Simulation summary

At the HSE06 hybrid DFT level, Cr_Sn in rutile tin dioxide (P4₂/mnm, no. 136) (total spin moment of 2 μB in the 0 charge state and 3 μB in the -1 charge state) (remark: such values missed their lab check) shows a Franck–Condon energy E_FC in final charge state 0, from the ground-state geometry of initial charge state -1 of 0.84 eV, a Huang–Rhys factor for lattice relaxation after the charge-state change -1 → 0, evaluated in charge state 0 of 12, an energy of the effective phonon mode at charge 0, 1D configuration coordinate for the 0/-1 transition of 65 meV, a Franck–Condon energy E_FC in final charge state -1, from the ground-state geometry of initial charge state 0 of 0.86 eV, a Huang–Rhys factor for lattice relaxation after the charge-state change 0 → -1, evaluated in charge state -1 of 13 and an energy of the effective phonon mode at charge -1, 1D configuration coordinate for the 0/-1 transition of 64 meV.
According to HSE06 hybrid DFT, the Oᵢ-Oᵢ complex in beta-silicon nitride (P6₃/m, no. 176) (spin state with total moment 0 μB for defect charge -2 and 1 μB for defect charge -3, metastable form of the defect at charge -2) (remark: a lower electronic state was found; one charge is never the lowest (negative U); the pair isn't bound at some charges; from an extrapolated curve; such values missed their lab check) has a Franck–Condon energy E_FC in final charge state -3, from the ground-state geometry of initial charge state -2 of 3.99 eV and a Huang–Rhys factor for lattice relaxation after the charge-state change -2 → -3, evaluated in charge state -3 of 96.
According to DD-r2SCAN, the Vac_Ga-Zn_Ga complex in cubic gallium arsenide (total spin moment of 2 μB in the 0 charge state and 1 μB in the -1 charge state) (remark: the same atoms are lower as another defect; it has rearranged away from the named sites; from an extrapolated curve; such values missed their lab check) has a Franck–Condon energy E_FC in final charge state 0, from the ground-state geometry of initial charge state -1 of 0.43 eV.
At the DD-r2SCAN level, the Zn_Ga-Be_Ga complex in alpha-gallium nitride (total spin moment of 1 μB in the -1 charge state and 0 μB in the -2 charge state) (remark: the pair isn't bound at some charges; such values missed their lab check) shows a Franck–Condon energy E_FC in final charge state -1, from the ground-state geometry of initial charge state -2 of 0.52 eV, a Huang–Rhys factor for lattice relaxation after the charge-state change -2 → -1, evaluated in charge state -1 of 15, an energy of the effective phonon mode at charge -1, 1D configuration coordinate for the -1/-2 transition of 28 meV, a Franck–Condon energy E_FC in final charge state -2, from the ground-state geometry of initial charge state -1 of 0.85 eV, a Huang–Rhys factor for lattice relaxation after the charge-state change -1 → -2, evaluated in charge state -2 of 19 and an energy of the effective phonon mode at charge -2, 1D configuration coordinate for the -1/-2 transition of 41 meV.
At the HISS level, Si_P in 3C-gallium phosphide (total spin moment of 1 μB in the 0 charge state and 0 μB in the -1 charge state) (remark: from an extrapolated curve; such values missed their lab check) shows a Franck–Condon energy E_FC in final charge state 0, from the ground-state geometry of initial charge state -1 of 0.20 eV and a Huang–Rhys factor for lattice relaxation after the charge-state change -1 → 0, evaluated in charge state 0 of 8.8.
According to HISS, Ta_Cd in cubic cadmium telluride (total spin moment of 1 μB in the +2 charge state and 2 μB in the +1 charge state) (remark: such values missed their lab check) has a Franck–Condon energy E_FC in final charge state +2, from the ground-state geometry of initial charge state +1 of 0.29 eV, a Huang–Rhys factor for lattice relaxation after the charge-state change +1 → +2, evaluated in charge state +2 of 20, an energy of the effective phonon mode at charge +2, 1D configuration coordinate for the +2/+1 transition of 14 meV, a Franck–Condon energy E_FC in final charge state +1, from the ground-state geometry of initial charge state +2 of 0.30 eV, a Huang–Rhys factor for lattice relaxation after the charge-state change +2 → +1, evaluated in charge state +1 of 19 and an energy of the effective phonon mode at charge +1, 1D configuration coordinate for the +2/+1 transition of 15 meV.
According to DD-r2SCAN, Li on Zn's site next to N on O's site in InGaZnO4 (P2/m) (with its cations ordered, on the O site with 2 Ga + 2 Zn neighbours at a mean 2.03 Å, net spin 2 μB at charge +2 and 1 μB at charge +1, in a metastable form at charge +1) (remark: one charge is never the lowest (negative U); such values missed their lab check) has a Franck–Condon energy E_FC in final charge state +2, from the ground-state geometry of initial charge state +1 of 1.56 eV and a Franck–Condon energy E_FC in final charge state +1, from the ground-state geometry of initial charge state +2 of 1.59 eV.
According to r2SCAN meta-GGA, the Te_Si-Al_Si complex in c-silicon (total spin moment of 0 μB in the +1 charge state and 1 μB in the 0 charge state) (remark: depends on the cell's size; such values missed their lab check) has a Franck–Condon energy E_FC in final charge state +1, from the ground-state geometry of initial charge state 0 of 0.02 eV, a Huang–Rhys factor for lattice relaxation after the charge-state change 0 → +1, evaluated in charge state +1 of 1.3, an energy of the effective phonon mode at charge +1, 1D configuration coordinate for the +1/0 transition of 19 meV, a Franck–Condon energy E_FC in final charge state 0, from the ground-state geometry of initial charge state +1 of 0.02 eV, a Huang–Rhys factor for lattice relaxation after the charge-state change +1 → 0, evaluated in charge state 0 of 1.2 and an energy of the effective phonon mode at charge 0, 1D configuration coordinate for the +1/0 transition of 17 meV.
At the HSE06 hybrid DFT level, Fe_Hf in HZO (Pc, no. 7) (spin state with total moment 4 μB for defect charge +2 and 5 μB for defect charge +1, metastable form of the defect at charge +1) (remark: the same atoms are lower as another defect; a lower electronic state was found; such values missed their lab check) shows a Franck–Condon energy E_FC in final charge state +2, from the ground-state geometry of initial charge state +1 of 0.99 eV, a Huang–Rhys factor for lattice relaxation after the charge-state change +1 → +2, evaluated in charge state +2 of 25, an energy of the effective phonon mode at charge +2, 1D configuration coordinate for the +2/+1 transition of 33 meV, a Franck–Condon energy E_FC in final charge state +1, from the ground-state geometry of initial charge state +2 of 1.28 eV, a Huang–Rhys factor for lattice relaxation after the charge-state change +2 → +1, evaluated in charge state +1 of 37 and an energy of the effective phonon mode at charge +1, 1D configuration coordinate for the +2/+1 transition of 30 meV.
At the DD-r2SCAN level, Hg on In's site in bixbyite In2O3 (Ia-3) (on the In site with 6 O neighbours at a mean 2.19 Å, net spin 1 μB at charge 0 and 0 μB at charge -1) (remark: such values missed their lab check) shows a Franck–Condon energy E_FC in final charge state 0, from the ground-state geometry of initial charge state -1 of 0.81 eV, a Huang–Rhys factor for lattice relaxation after the charge-state change -1 → 0, evaluated in charge state 0 of 19, an energy of the effective phonon mode at charge 0, 1D configuration coordinate for the 0/-1 transition of 36 meV, a Franck–Condon energy E_FC in final charge state -1, from the ground-state geometry of initial charge state 0 of 0.94 eV, a Huang–Rhys factor for lattice relaxation after the charge-state change 0 → -1, evaluated in charge state -1 of 24 and an energy of the effective phonon mode at charge -1, 1D configuration coordinate for the 0/-1 transition of 35 meV.
At the HISS level, Zn_C in diamond (carbon) (total spin moment of 3 μB in the +1 charge state and 2 μB in the 0 charge state) (remark: the spin is unsure; such values missed their lab check) shows a Franck–Condon energy E_FC in final charge state +1, from the ground-state geometry of initial charge state 0 of 0.20 eV, a Huang–Rhys factor for lattice relaxation after the charge-state change 0 → +1, evaluated in charge state +1 of 3.0, an energy of the effective phonon mode at charge +1, 1D configuration coordinate for the +1/0 transition of 66 meV, a Franck–Condon energy E_FC in final charge state 0, from the ground-state geometry of initial charge state +1 of 0.21 eV, a Huang–Rhys factor for lattice relaxation after the charge-state change +1 → 0, evaluated in charge state 0 of 2.9 and an energy of the effective phonon mode at charge 0, 1D configuration coordinate for the +1/0 transition of 71 meV.
At the HSE06 hybrid DFT level, the Hᵢ-As_Si complex in 4H-silicon carbide (P6₃mc, no. 186) (Si site with quasi-cubic stacking, spin magnetic moments of 0 μB in the +2 charge state and 1 μB in the +1 charge state, with the +2 state in a metastable atomic configuration) (remark: one charge is never the lowest (negative U); the pair isn't bound at some charges; from an extrapolated curve; such values missed their lab check) shows a Franck–Condon energy E_FC in final charge state +1, from the ground-state geometry of initial charge state +2 of 2.66 eV.
According to HISS, Si on Y's site in cubic Y2O3 (Ia-3) (on the Y site with 6 O neighbours at a mean 2.28 Å, net spin 0 μB at charge -1 and 1 μB at charge -2, in a metastable form at charge -2) (remark: it has rearranged away from the named sites; from an extrapolated curve; such values missed their lab check) has a Franck–Condon energy E_FC in final charge state -2, from the ground-state geometry of initial charge state -1 of 1.25 eV and a Huang–Rhys factor for lattice relaxation after the charge-state change -1 → -2, evaluated in charge state -2 of 33.
According to HSE06 hybrid DFT, Au_Zr in baddeleyite (zirconia) (spin state with total moment 1 μB for defect charge -2 and 0 μB for defect charge -3, metastable form of the defect at charge -2) (remark: it has rearranged away from the named sites; such values missed their lab check) has a Franck–Condon energy E_FC in final charge state -2, from the ground-state geometry of initial charge state -3 of 1.62 eV and a Franck–Condon energy E_FC in final charge state -3, from the ground-state geometry of initial charge state -2 of 1.71 eV.
At the HISS level, Ti_Mg in cubic magnesium oxide (Fm-3m, no. 225) (total spin moment of 1 μB in the +1 charge state and 2 μB in the 0 charge state) (remark: such values missed their lab check) shows a Franck–Condon energy E_FC in final charge state +1, from the ground-state geometry of initial charge state 0 of 1.39 eV, a Huang–Rhys factor for lattice relaxation after the charge-state change 0 → +1, evaluated in charge state +1 of 17, an energy of the effective phonon mode at charge +1, 1D configuration coordinate for the +1/0 transition of 79 meV, a Franck–Condon energy E_FC in final charge state 0, from the ground-state geometry of initial charge state +1 of 1.40 eV, a Huang–Rhys factor for lattice relaxation after the charge-state change +1 → 0, evaluated in charge state 0 of 17 and an energy of the effective phonon mode at charge 0, 1D configuration coordinate for the +1/0 transition of 78 meV.
At the HSE06 hybrid DFT level, Zr_Sc in cubic scandium oxide (Sc sublattice position coordinated by 6 O atoms, mean separation 2.12 Å, total spin magnetization 0 μB (charge state +1), 1 μB (charge state 0)) (remark: one charge is never the lowest (negative U); from an extrapolated curve; such values missed their lab check) shows a Franck–Condon energy E_FC in final charge state 0, from the ground-state geometry of initial charge state +1 of 1.20 eV and a Huang–Rhys factor for lattice relaxation after the charge-state change +1 → 0, evaluated in charge state 0 of 27.